## copper (Cu) (space group Fm-3m), O–O interstitial–interstitial complex, 108-atom host supercell, solutes separated by 2.54 Å, 2 host atoms adjacent to both, 6 copper atoms around each oxygen
r²SCAN results
change in the relaxation volume on pairing: -1.2 Å³
largest displacement of a host atom: 0.31 Å
Bader charge of O: -1.14 e
shortest O-Cu distance: 1.96 Å